Computed values

Crystal; Symmetry; System; Theory; Remark; Result
tetragonal La₂Ni₄P₃; I-4m2; (100) surface, 7.9 Å film; MACE-MPA-0 (machine-learned potential); -; E_surf 1.3 J/m²
rhombohedral MgCd₄S₃Se₂; R3m; (11-20) surface, 4.2 Å film; r2SCAN; -; calculated E_gap 2.6 eV
Sc₃Zr; -; (0001)-oriented slab, about 8 Å thick; PBEsol; -; workfunction 3.8 eV
tetragonal Ru₂IrCuAl₄; P4/mmm; Al-site Ga, 1 in 16; r2SCAN; -; "unit-cell parameter a 4.247 angstrom; cell parameter along the c axis 5.880 angstrom; doped-site bond distance d_avg, averaged over the 14 nearest neighbours 2.760 angstrom; relative change in volume per atom 0.116 %"
Mg2Zn5STe6; R3m; neutral Zn-on-Mg antisite (next to 1 S and 3 Te), 42-atom cell; r2SCAN; -; "calculated max. energy gap near EF 0.990 eV; calculated energy gap between occupied and unoccupied states 0.990 eV"
Ca2Fe2Ge2N; C2/m; (010) surface, 5.9 Å film; r2SCAN+rVV10; -; "DOS near EF (about ±0.2 eV) 0.365 states/eV per atom; spin polarization around the Fermi energy 40.48 %; largest atomic spin magnetic moment 2.617 Bohr magnetons"
hexagonal CaLaRh₄In₂; P-6m2; (11-20) surface, 4.5 Å film; HSE06; doubtful: it includes the strain energy of another functional's geometry; E_surf 1.1 J/m²
tetragonal Rb₂AgAuH₆; I4/mmm; (100) surface, 11.7 Å film; MS-PBEl; -; valence band maximum below the vacuum level 4.7 eV
trigonal Na₃Li₃Zn₂NiO₆; P31m; -; HSE06; -; largest atomic spin magnetic moment 1.649 Bohr magnetons
orthorhombic Ba₆Sc₃AlO₁₂; Amm2; -; SevenNet-0 (machine-learned potential); -; atomic volume 17 Å3/atom
AsP; P3m1; neutral As vacancy, 36-atom cell, As-rich; HSE06+D3(BJ); doubtful: it includes the strain energy of another functional's geometry; ΔEf 2.9 eV
tetragonal V₂WPd₁₂; I4/m; -; PBEsol; -; formation energy per atom -0.2 eV/atom
CaTi2Ga4; I4/mmm; -; r2SCAN; -; "C33 107.7 GPa; C44 57.90 GPa; Poisson's ratio (Hill) 0.256; polycrystalline P-wave velocity 5.328 km s⁻¹; S-wave velocity of the polycrystalline material 3.050 km s⁻¹; Debye temperature (elastic) 386.9 K"
tetragonal U₂Co₂Sn; P4/mbm; (100) surface, 10.8 Å film; LDA; -; "DOS near EF (about ±0.2 eV) 2.051 states/eV per atom; spin polarization around the Fermi energy 33.45 %; largest atomic spin magnetic moment 1.474 Bohr magnetons"
orthorhombic WPd₄Au; Pmmm; (110) surface, 4.5 Å film; HSE06; doubtful: it includes the strain energy of another functional's geometry; E_surf 1.4 J/m²
Sr3TaNbO8; R3m; -; PBEsol; doubtful: the cell and its end members may not have kept one structure; ΔE_mix vs. R-3m Sr₃Ta₂O₈ and R-3m Sr₃Nb₂O₈ 0.070 meV atom⁻¹
MgHfTi2O7; C2; neutral O vacancy (site 3 of 4), 33-atom cell; DD-RSH-CAM; -; calculated energy gap between occupied and unoccupied states 3.998 eV
tetragonal NbMoSn₄; I4/mcm; -; OFR2; doubtful: it includes the strain energy of another functional's geometry; formation energy per atom 0.0 eV/atom
monoclinic MgNi₅AsP; C2/c; -; LDA; doubtful: it includes the strain energy of another functional's geometry; ΔE_mix vs. Immm MgNi₅P₂ and Immm MgNi₅As₂ 4.894 meV atom⁻¹
Hf2ZrC3; I4/mmm; -; vdW-DF3-opt2; -; DOS near EF (about ±0.2 eV) 0.141 states/eV per atom
rhombohedral Ga₆AlAsSb₆; R3m; neutral interstitial As, 42-atom cell, from the pure elements; GAM; doubtful: it includes the strain energy of another functional's geometry; ΔEf 2.8 eV
WMoO4; P-6m2; Cr substituting for W, under +2% of biaxial strain in the (0001) plane, 1 in 4; rev-vdW-DF2; -; substitution energy E_sub 0.8 eV
tetragonal NbVB₂; I4₁md; -; HSE12s; doubtful: it includes the strain energy of another functional's geometry; ΔE_mix vs. I41/amd VB and I41/amd NbB 54.05 meV atom⁻¹
SnSiGe2; Cm; neutral Sn-on-Si antisite (site 2 of 4), 32-atom cell, from the pure elements; PBEsol; -; ΔEf 0.1 eV